formula  symmetry  case  method  result
CsCrVCl$_{6}$  No. 149  (11$\bar{2}$0) facet, 6.2 Å thick film  DFT-r2SCAN  largest local magnetic moment (spin contribution) 3.443 μB
TaIr$_{7}$  No. 225  neutral missing tantalum atom, simulation box of 32 atoms  DFT-r2SCAN  density of states N(E) averaged over approximately E$_{F}$ ± 0.4 eV 0.752 states/eV per atom
GaAl$_{2}$N$_{3}$  No. 157  (10$\bar{1}$0) facet, 4.7 Å thick film  DFT-PBEsol  surface energy per unit area 2.3 J/m²
ScRuGa  No. 189  neutral scandium-on-ruthenium antisite, simulation box of 27 atoms  rMS-RPBEl  density of states N(E) averaged over approximately E$_{F}$ ± 0.4 eV 0.565 states/eV per atom